Computed values

L12 Pt3Cr, +0.75% equibiaxial strain in (110)
functional: DFT-HSE06
density of states within about 0.2 eV of the Fermi level: 0.696 states/eV per atom
spin polarisation near the Fermi level: 15.92 %
largest spin moment on one atom: 3.367 μB
energy relative to the unstrained cell: -21.86 meV/atom
mean in-plane stress, positive in tension: 1.999 GPa
experimental value: unstrained Pt3Cr (Pm-3m): ordered moment = 2.22 μB (for Cr, 300 K, ordered alloy)